Simulation summary

Re2Al (space group I4/mmm), Mn atom occupying a Re lattice site (MnRe), sublattice concentration 1/18; revPBE (remark: doubtful: it includes the strain energy of another functional's geometry); substitution energy E_sub 0.22 eV
Al2TeSe, Sb substituting for Se in a sheet, 1 in 9; MACE-MPA-0+D3(BJ) (machine-learned potential); substitution energy E_sub 1.60 eV
CsCl-type ruthenium monosilicide, Ga atom occupying a Si lattice site (GaSi), sublattice concentration 1/16; PW91 (remark: doubtful: it includes the strain energy of another functional's geometry); substitution energy E_sub 0.33 eV
NbSSe (space group P-3m1), W substituting for Nb, 1 in 8; SevenNet-0 (machine-learned potential) (remark: doubtful: it includes the strain energy of another functional's geometry); substitution energy E_sub 0.63 eV
Y2Sc2InN5 (space group R3m), Hg atom occupying an In lattice site (HgIn), sublattice concentration 1/4; r2SCAN (remark: doubtful); substitution energy E_sub 3.63 eV
BAs (space group P63/mmc), Si substituting for As, 1 in 24; rev-vdW-DF2; substitution energy E_sub 0.54 eV
PtS-type platinum monoxide, Au atom occupying a Pt lattice site (AuPt), sublattice concentration 1/16; r2SCAN (remark: doubtful); substitution energy E_sub 0.73 eV
ScGa2AlN4 (space group P-42m), Sn substituting for Al, 1 in 4; PBE; substitution energy E_sub 4.28 eV
orthorhombic nickel monosilicide (space group Pnma), Al atom occupying a Si lattice site (AlSi), sublattice concentration 1/16; PBEsol; substitution energy E_sub 0.08 eV
TiMo3N4 (space group P-6m2), Mn substituting for Mo (site 2 of 2), 1 in 12; MACE-MPA-0 (machine-learned potential); substitution energy E_sub 0.45 eV
In3GaO6 (space group R3), Sn atom occupying an In lattice site (SnIn) (site 3 of 3), sublattice concentration 1/12; LDA (remark: doubtful: it includes the strain energy of another functional's geometry); substitution energy E_sub 0.61 eV
Sn2S3Te (space group P3m1), Bi substituting for Te, 1 in 4; MACE-MPA-0 (machine-learned potential) (remark: doubtful: it includes the strain energy of another functional's geometry); substitution energy E_sub 0.45 eV
GeSi7 (space group P-42m), As atom occupying a Ge lattice site (AsGe), -2.25% (001) epitaxial strain, dopant fraction 1/4; PBEsol; substitution energy E_sub 0.22 eV
Mg2ZnO3 (space group P-3m1), Bi atom occupying a Mg lattice site (BiMg) (site 3 of 3), sublattice concentration 1/16; PET-OMat-S (machine-learned potential); substitution energy E_sub 7.08 eV
MgY2C2 (space group P-6m2), In atom occupying a Mg lattice site (InMg), sublattice concentration 1/7; r2SCAN (remark: doubtful: it includes the strain energy of another functional's geometry); substitution energy E_sub -0.10 eV
LiTiO2 (space group P4/mmm), N substituting for O (next to 4 Li and 2 Ti), 1 in 16; PBE; substitution energy E_sub 3.15 eV
Y2Sc3N5 (space group C2/m), O atom occupying a N lattice site (ON) (next to 3 Sc and 3 Y), sublattice concentration 1/15; SevenNet-0 (machine-learned potential); substitution energy E_sub -2.98 eV
lead tetrafluorostannate (space group C222_1), Al atom occupying a Sn lattice site (AlSn), sublattice concentration 1/4; PBEsol; substitution energy E_sub -1.84 eV
Zn3Al5 (space group P2/m), Sn atom occupying a Zn lattice site (SnZn) (next to 8 Al and 4 Zn), sublattice concentration 1/12; PET-OMat-S (machine-learned potential); substitution energy E_sub 0.68 eV
Hf2CSn MAX phase, B atom occupying a C lattice site (BC), sublattice concentration 1/8; r2SCAN+rVV10 (remark: doubtful: it includes the strain energy of another functional's geometry); substitution energy E_sub 0.77 eV
BiSbTe3, Pb substituting for Bi in a sheet, 1 in 4; PBEsol; substitution energy E_sub 0.35 eV
low cristobalite (silicon dioxide), Ga atom occupying a Si lattice site (GaSi), sublattice concentration 1/8; PBE+D3 (remark: doubtful: it includes the strain energy of another functional's geometry); substitution energy E_sub 5.35 eV
SnMoS4 (space group P-6m2), Se atom occupying a S lattice site (SeS) (next to 3 Mo), sublattice concentration 1/16; SevenNet-0+D3(BJ) (machine-learned potential); substitution energy E_sub 0.26 eV
GaAl7 (space group Cmmm), Sn atom occupying a Ga lattice site (SnGa), sublattice concentration 1/4; PBE (remark: doubtful: it includes the strain energy of another functional's geometry); substitution energy E_sub 0.60 eV